Calculated properties

α-potassium bifluoride by GGA-PBE -> lowest optical phonon at the zone centre (negative if imaginary) 102.2 cm⁻¹, mean electronic relative permittivity 1.874, long-wavelength refractive index (mean over directions) 1.369, birefringence (extraordinary less ordinary index) -0.025 [expt.: refractive index 1.354 (single crystal, at 589 nm, in the basal plane)]
3C-silicon carbide (F-43m), -1.5% [001] uniaxial strain by GGA-PBE -> lowest optical phonon at the zone centre (negative if imaginary) 778.9 cm⁻¹
GaInSSe (P-6m2), -3% [0001] uniaxial strain, lateral dimensions fixed by SevenNet-0+D3(BJ) (machine-learned potential) -> lowest optical phonon at the zone centre (negative if imaginary) 22.64 cm⁻¹
InGaMgO4 (R3m) by CHGNet 0.3.0 (machine-learned potential) -> lowest optical phonon at the zone centre (negative if imaginary) 88.47 cm⁻¹
ScInN2 (C2/m) by GGA-PBE -> lowest optical phonon at the zone centre (negative if imaginary) 119.1 cm⁻¹
MgB2Si2 (Pnnm) by GGA-PBEsol -> lowest optical phonon at the zone centre (negative if imaginary) 123.9 cm⁻¹
Sn5Si9 (tin silicide) (R3m) by PET-OMAD-S (machine-learned potential) -> lowest optical phonon at the zone centre (negative if imaginary) 29.01 cm⁻¹
RuIr2NbO8 (ruthenium iridium niobium oxide) (Cmm2) by SevenNet-l3i5 (machine-learned potential) -> lowest optical phonon at the zone centre (negative if imaginary) 108.2 cm⁻¹